BEEF-vdW run on Sc5ZrRh6 (C2/m) finished: average DOS within approximately ±0.4 eV of the Fermi level = 0.561 states/eV per atom
HSE06 run on orthorhombic CoScH3 (No. 63), neutral H self-interstitial (H_i), supercell of 40 atoms finished: average DOS within approximately ±0.4 eV of the Fermi level = 0.095 states/eV per atom, spin polarization near the Fermi level = 94.98 %, total spin moment per cell = 9 μB, largest on-site spin moment = 1.221 μB
vdW-DF-C09 run on Ir2AuZn4 (Cmmm), Cd substituting for Zn (11-fold site), 1 in 16 finished: average DOS within approximately ±0.4 eV of the Fermi level = 0.302 states/eV per atom
vdW-DF-C09 run on Ta2InSe2S2 (Cm), neutral Se-on-In antisite, 35-atom cell finished: average DOS within approximately ±0.4 eV of the Fermi level = 0.448 states/eV per atom
PBEsol run on Sr2Pd3ZnSi4 (C222), Pb substituting for Si (site 3 of 3), 1 in 12 finished: average DOS within approximately ±0.4 eV of the Fermi level = 0.400 states/eV per atom
PBEsol run on ScHfN2 (P4/mmm), Zr substituting for Hf, 1 in 8 finished: average DOS within approximately ±0.4 eV of the Fermi level = 0.219 states/eV per atom
GAM run on hexagonal Ta3S4 (No. 176), S-site Se (Se_S) (6-fold site), 1 of 16 replaced finished: average DOS within approximately ±0.4 eV of the Fermi level = 0.355 states/eV per atom
r2SCAN run on rhombohedral lanthanum cobalt manganite, Mn-site Al (Al_Mn), 1 of 4 replaced finished: average DOS within approximately ±0.4 eV of the Fermi level = 0.214 states/eV per atom, spin polarization near the Fermi level = -85.53 %, total spin moment per cell = 22 μB, largest on-site spin moment = 2.783 μB
HSE06 run on A15 V3Pt (Pm-3n) finished: average DOS within approximately ±0.4 eV of the Fermi level = 0.799 states/eV per atom
GFN1-xTB (tight binding) run on monoclinic GeSiC3 (No. 8) finished: average DOS within approximately ±0.4 eV of the Fermi level = 0.076 states/eV per atom
r2SCAN run on AuCu3Zn4 (P4/mmm), neutral Au vacancy, 32-atom cell finished: average DOS within approximately ±0.4 eV of the Fermi level = 0.250 states/eV per atom
HSE06 run on Ca3Ni6Cu2Al (C2/m), neutral Ca vacancy (16-fold site), 36-atom cell finished: average DOS within approximately ±0.4 eV of the Fermi level = 0.357 states/eV per atom
HSE12 run on Ti8ZnSb2 (C2/m) finished: average DOS within approximately ±0.4 eV of the Fermi level = 0.602 states/eV per atom
vdW-DF3-opt1 run on trigonal AuSrSi (No. 156) finished: average DOS within approximately ±0.4 eV of the Fermi level = 0.561 states/eV per atom
optB88-vdW run on Sc3CuZn3Si2 (P31m) finished: average DOS within approximately ±0.4 eV of the Fermi level = 0.327 states/eV per atom
PBEsol run on Pd2Te3 (R-3), neutral Pd vacancy (8-fold site), 40-atom cell finished: average DOS within approximately ±0.4 eV of the Fermi level = 0.500 states/eV per atom
r2SCAN run on tetragonal ZnAgYLa (No. 99), neutral Y-site vacancy (V_Y), supercell of 32 atoms finished: average DOS within approximately ±0.4 eV of the Fermi level = 0.841 states/eV per atom
SCAN+rVV10 run on A15 Mo3Pt (Pm-3n) finished: average DOS within approximately ±0.4 eV of the Fermi level = 0.979 states/eV per atom
r2SCAN run on cubic Ru6Sc2B (No. 225) finished: average DOS within approximately ±0.4 eV of the Fermi level = 1.197 states/eV per atom
r²SCAN+rVV10 run on Ti2MoNi9 (P4/mmm) finished: average DOS within approximately ±0.4 eV of the Fermi level = 1.051 states/eV per atom
HSE06 run on Co2Al5 (P63/mmc), Mn substituting for Al (next to 6 Al and 6 Co), 1 in 20 finished: average DOS within approximately ±0.4 eV of the Fermi level = 0.205 states/eV per atom, spin polarization near the Fermi level = -3.53 %, total spin moment per cell = 5.566 μB, largest on-site spin moment = 3.782 μB
OFR2 run on orthorhombic AlNi8RhLa2 (No. 65), neutral La-site vacancy (V_La), supercell of 36 atoms finished: average DOS within approximately ±0.4 eV of the Fermi level = 1.183 states/eV per atom
HSE06 run on monoclinic CoFe3Mn (No. 8) finished: average DOS within approximately ±0.4 eV of the Fermi level = 0.408 states/eV per atom, spin polarization near the Fermi level = -51.25 %, largest on-site spin moment = 3.393 μB
PBEsol run on orthorhombic Al5Ru4Ge (No. 65) finished: average DOS within approximately ±0.4 eV of the Fermi level = 0.228 states/eV per atom, energy of mixing ΔE_mix (reference states: Ru2Al3 and Ru2Ge3, both in space group I4/mmm) = -17.97 meV per atom
HSEsol run on trigonal NbTa5C6 (No. 164), neutral C-site vacancy (V_C) (site 2 of 3), supercell of 48 atoms finished: average DOS within approximately ±0.4 eV of the Fermi level = 0.279 states/eV per atom
PBEsol run on Zr5ZnSb3 (P63/mcm) finished: average DOS within approximately ±0.4 eV of the Fermi level = 0.521 states/eV per atom
MS-B86bl run on NiB (C2/c), Ga substituting for B, 1 in 16 finished: average DOS within approximately ±0.4 eV of the Fermi level = 0.439 states/eV per atom
r2SCAN run on tetragonal Pt9MnZr2 (No. 123), neutral Pt-site vacancy (V_Pt) (site 3 of 4), supercell of 24 atoms finished: average DOS within approximately ±0.4 eV of the Fermi level = 0.511 states/eV per atom, spin polarization near the Fermi level = 8.57 %, total spin moment per cell = 9.862 μB, largest on-site spin moment = 4.303 μB
r²SCAN+D3(BJ) run on orthorhombic SbAs3 (No. 43) finished: average DOS within approximately ±0.4 eV of the Fermi level = 0.102 states/eV per atom
N12 run on triclinic Sn4Co2Pd (No. 2) finished: average DOS within approximately ±0.4 eV of the Fermi level = 0.724 states/eV per atom
TM run on ZrNbCu2Si4 (P4mm), Ta substituting for Zr, 1 in 4 finished: average DOS within approximately ±0.4 eV of the Fermi level = 0.210 states/eV per atom
r2SCAN run on 211 MAX phase AlNb2C, Al-site Cd (Cd_Al), 12.5% Cd doping finished: average DOS within approximately ±0.4 eV of the Fermi level = 0.364 states/eV per atom